Compound & Symmetry & Case & Method & Remark & Result \\
\hline
gaseous ReH4 & - & name: rhenium tetrahydride & binary-encounter-Bethe (BEB) theory on Hartree-Fock orbitals with an ωB97M-V threshold & not checked against measurements; Hartree-Fock's electronic state may differ from DFT's & electron-impact total ionization cross section (TICS) at 70 eV 7.42 Å²; electron-impact total ionization cross section (TICS) at 100 eV 7.07 Å²; electron-impact total ionization cross section (TICS) at 200 eV 5.50 Å²; electron-impact total ionization cross section (TICS) at 500 eV 3.19 Å²; electron-impact total ionization cross section (TICS) at 1000 eV 1.93 Å² \\
α-cristobalite SiO2(101) with 4.9 single silanols per nm² & - & O atom (in H3OSi; bonded to H and Si; accepting an H bond from O, donating an H bond to O) of the adsorbed product of the step O-SiH2I* + H2O → O-SiH2(OH)* + HI (earlier: SiH2I2 binds at O-H and loses I as HI), coverage 0.61 per nm² & PBEsol ΔSCF on r²SCAN+rVV10 geometries & not checked against measurements; the product may have lower forms & O 1s BE shift from O with 2 bonded H neighbors in H$_{2}$O vapor -1.50 eV \\
amorphous InZnO_x (In/Zn = 1/2) & - & O atom (bonded to 3 In and 1 Zn; 3.22 Å from the defect) at an O vacancy (charge 0; the missing O was bonded to 2 In and 2 Zn; nearest metals Zn at 1.7 Å, In at 1.8 Å, In at 2.1 Å, Zn at 2.9 Å and Zn at 3.5 Å) & r²SCAN & such values missed their lab check; a learned potential made the glass; it may ionize in a larger cell; the sign means little, as η is near 1 & nuclear quadrupole coupling constant C_Q of ¹⁷O 1.83 MHz; electric field gradient asymmetry parameter 0.98 \\
Ge(100)-2×1 with the dangling bond of every dimer atom saturated by one H & - & etch step (*Ge)2GeF2 + H2O(g) → (*Ge)GeF2(OH) + *GeH (H2O breaking the Ge-Ge back bond; once the site has reacted with 1 HF), supercell cross-section 1.28 nm² & transition-state theory on HSE06-D3(BJ)//r²SCAN+rVV10 & r2SCAN+rVV10 missed its lab check on barriers & base-10 logarithm of the reaction rate in s⁻¹ per unoccupied site, starting from the gaseous reactant at 1 Torr and 25 °C -19.3; base-10 logarithm of the reaction rate in s⁻¹ per unoccupied site, starting from the gaseous reactant at 1 Torr and 250 °C -9.9; base-10 logarithm of the reaction rate in s⁻¹ per unoccupied site, starting from the gaseous reactant at 1 Torr and 600 °C -4.7; log₁₀ of the surface reaction rate constant k (s⁻¹) from the adsorbed state at 25 °C -14.8; log₁₀ of the surface reaction rate constant k (s⁻¹) from the adsorbed state at 250 °C -3.5; log₁₀ of the surface reaction rate constant k (s⁻¹) from the adsorbed state at 600 °C 2.4 \\
bixbyite indium oxide & Ia$\bar{3}$, no. 206 & Sc$_{\mathrm{In}}$, 24d site, 6 oxygen neighbours, average distance 2.19 Å, growth conditions that minimize the formation energy, with scandium at -5.05 eV and indium at -0.02 eV relative to the pure elements & r²SCAN with HSE06 band edges & not checked against measurements & formation energy in the 0 charge state with the Fermi level at the valence band maximum 0.23 eV; ΔH$_{f}$ (E$_{F}$ = E$_{VBM}$ + E$_{g}$/2) 0.23 eV \\
hydroxylated monoclinic HfO2(001), with 7.6 bridging OH per nm², after adsorbing 3.8 HF per nm² & - & reaction HF(g) → HF(surface, split or whole), 1.05 nm² cell & RPBE//r²SCAN+rVV10 & not checked against measurements & mean energy change of the reaction on going from zero to this coverage -0.90 eV; coverage-averaged reaction energy, 1.9 nm⁻² → this coverage -0.82 eV \\
adsorbed cyclo-CH$_{2}$CH$_{2}$CH$_{2}$CH$_{2}$CH$_{2}$CH on the (10$\bar{1}$5) surface of ruthenium & - & - & optB88-vdW//rev-vdW-DF2 & the same calculation in rev-vdW-DF2 missed its lab check & formation energy with CH$_{4}$(g) and H$_{2}$(g) as reference states 3.33 eV \\
gaseous Ta(NEtMe)3 & - & name: tris(ethylmethylamido)tantalum & ωB97M-V without VV10//ωB97X-D3(BJ) & not checked against measurements & isotropic static electronic polarizability 30.1 Å3 \\
P_Mo defect in a free-standing 2H-MoTe$_{2}$ monolayer & - & - & dielectric-dependent range-separated hybrid r²SCAN & the defect holds the carrier little better than the perfect sheet does; such values missed their lab check & double acceptor level (−/2−) above E$_{v}$ 2.07 eV; double acceptor level (−/2−) below E$_{c}$ -0.16 eV; ε(-1/-2) vs. vacuum -3.33 eV \\
Si$_{3}$H$_{8}$* + I* → SiH$_{3}$SiH$_{2}$SiH$_{2}$* + HI* on Si-terminated NbSi$_{2}$(10$\bar{1}$2) & - & - & RPBE//rev-vdW-DF2 & no saddle was found on the path & activation energy along the proposed path, from separately adsorbed reactants 1.42 eV \\
InGaZnO$_{4}$ (amorphous, quench rate = 270 K/ps) & - & Ga atom (neighbours O at 1.88, 1.88, 1.97 and 2.02 Å; H at 1.79 Å; nearest metal Zn at 2.94 Å; 1.53 Å from the defect) at an O vacancy holding one H (charge +1; as H on metal; the missing O was bonded to 2 In and 1 Ga; nearest metals Ga at 1.5 Å, In at 2.2 Å, In at 2.7 Å, Ga at 3.5 Å and Ga at 3.6 Å) & r²SCAN & such values missed their lab check; a learned potential made the glass & quadrupole interaction constant C_Q of the ⁷¹Ga nucleus 14.7 MHz; electric field gradient asymmetry parameter 0.85 \\
Ce-doped tetragonal ZrO$_{2}$ (P42/nmc) with 3.12% of the cation sites substituted & - & cell and ions relaxed to zero stress, single Zr$_{31}$CeO$_{64}$ SQS cell & r²SCAN+rVV10 & - & effective coordination number of Ce 7.6; d$_{mean}$(Ce), bond length 2.290 Å; effective coordination number of Zr 6.7; d$_{mean}$(Zr), bond length 2.157 Å; effective coordination number of O 3.3; d$_{mean}$(O), bond length 2.161 Å \\
reaction GeClBr$_{3}$(g) + e⁻ → GeClBr$_{2}$⁻(g) + Br(g) & - & - & B2GP-PLYP-D3(BJ)//ωB97X-D3(BJ) & not checked against measurements & reaction threshold energy from thermochemistry at 0 K -0.69 eV \\
amorphous In-Ga-Zn oxide (In:Ga:Zn = 3:1:1) & - & In atom (neighbours O at 2.06, 2.11, 2.14, 2.16 and 2.20 Å; nearest metal In at 3.20 Å; 4.74 Å from the defect) at an O vacancy (charge +1; the missing O was bonded to 3 In and 1 Ga; nearest metals In at 1.9 Å, Ga at 2.0 Å, In at 2.7 Å, In at 2.7 Å and In at 3.6 Å) & LAK on r²SCAN geometries & a learned potential made the glass; this form is never the stable one in HSE06 & s-projected atomic spin population (PAW sphere) 0.003 electrons; p-orbital spin population in the atom's PAW sphere 0.001 electrons; net spin of d character in the atom's projector augmented-wave sphere 0.001 electrons \\
isolated Ru adatom on strained Ir(111) (in-plane ε$_{xx}$ = ε$_{yy}$ = −1.5%) & - & - & r²SCAN+rVV10 & not checked against measurements & adatom migration barrier for hopping in the most favourable direction 0.210 eV \\
gallium arsenide & - & Y$_{\mathrm{Ga}}$, charge 0, atom: Ga with 4 As at 2.43 to 2.46 Å, 4.1 Å from the defect & r²SCAN ΔSCF & such values missed their lab check, which had only other elements; one k-point can split like atoms by about 0.3 eV & Ga 2p binding energy shift with respect to the pristine bulk 0.00 eV; initial-state term of ΔE$_{B}$(Ga 2p) (defective minus perfect crystal) 0.01 eV; ΔE$_{B}$(Ga 2p) due to final-state effects (vs. the pristine host) -0.01 eV \\
AlSb & F-43m & Ta on Al's site & r²SCAN+rVV10 & - & nearest-neighbour Ta–Al distance, charge state -1 2.81 Å; off-center displacement of Ta (charge state -1) 2.52 Å; nearest-neighbour Ta–Al distance, charge state -2 2.66 Å; off-center displacement of Ta (charge state -2) 2.57 Å \\
Cl substituting for Si at the coincidence interface of Si-terminated CoSi2(111) with Ru(0001) & - & substituting for Si 1.0 Å from the interface plane, one solute atom per 0.86 nm², matched at 7:13 surface cells, rotated by 5.2°, Ru strained by 2% and 2% & r²SCAN & not checked against measurements; an idealized interface, with no sites tried inside the Ru & E$_{seg}$ vs. substitutional solute in bulk CoSi$_{2}$ (E$_{seg}$ < 0: segregation favored) -0.53 eV \\
gaseous SnCl2(NMe2)2⁺ & - & doublet, cation of: dichlorobis(dimethylamido)tin & ωB97X-D3(BJ) & - & angle subtended at Sn by two N atoms 104 degrees \\
indium phosphide & - & Au$_{\mathrm{In}}$, spin magnetic moments of 1 and 0 μB in charge states -1 and -2, respectively & r²SCAN & such energies were too low in their lab check & E$_{em}$ for electron capture at q = -1 (vertical, if radiative) 0.22 eV; Franck-Condon photoionization energy for electron release from charge -2 0.46 eV; vertical emission energy for recombination of a valence band hole with the defect in charge state -2 0.57 eV; E$_{opt}$ (vertical), hole photoionization to the valence band from charge -1 0.81 eV \\
BaAg$_{2}$Sn$_{2}$ & I4/mmm, no. 139 & r2SCAN lattice parameters and atomic positions & LAK + Boltzmann transport with a constant mean free path & not checked against measurements & transverse Lorentz-force magnetoresistance Δρ/ρ (mean over three axes, B × MFP = 100 T nm) 0.82 %; transverse Lorentz-force magnetoresistance Δρ/ρ (mean over three axes, B × MFP = 1000 T nm) 26 %; longitudinal Lorentz-force magnetoresistance Δρ/ρ$_{0}$ (three-axis mean, B × mean free path = 100 T nm) 0.28 %; longitudinal Lorentz-force magnetoresistance Δρ/ρ$_{0}$ (three-axis mean, B × mean free path = 1000 T nm) 9.4 % \\
silicon & - & H$_{\mathrm{i}}$–C$_{\mathrm{Si}}$ complex, charge 0, C3v symmetry, local vibrational mode: the highest of 4, mainly a stretch of C-H & HSE06 at r²SCAN's lattice & - & harmonic frequency calculated in the 64-atom host supercell with one k-point 2673 cm⁻¹ \\
free-standing α-Al$_{2}$O$_{3}$ in the corundum structure (R$\bar{3}$c, (10$\bar{1}$0) slab, thickness = 12 cation layers) & - & indexed with a = 4.8 Å, b = 4.8 Å, c = 13.0 Å, coverage of 6 H$_{2}$O per 62 Å² on each surface & LDA on r²SCAN+rVV10 geometries & not checked against measurements; sensitive to the arrangement of H & absolute difference in E$_{vac}$ between the top and bottom surfaces 0.00 eV \\
TiSi & Pnma & N migration by the interstitial mechanism, at the highest saddle for diffusion in three dimensions, N next to 1 Si and 3 Ti & r²SCAN & - & QTAIM atomic charge q(N) -1.93 e; nitrogen atomic volume V from Bader partitioning 11.8 Å3 \\